{"formula": "Pd₂Au₃In₂Si₃", "sg": "P2/m", "xc": "PBEsol", "near-Fermi-level density of states (DOS, window half-width ≈ 0.2 eV) [states/eV per atom]": 0.295}